{"formula": "cubic InSn", "sg": "Pm-3m", "xc": "WC", "remark": "doubtful: it includes the strain energy of another functional's geometry", "structural energy difference relative to the Cmme form [meV atom⁻¹]": 21.78}
{"formula": "Fe2Ni", "sg": "P-3m1", "xc": "EAM (force field)", "structural energy difference relative to the Cmme form [meV atom⁻¹]": 55.56}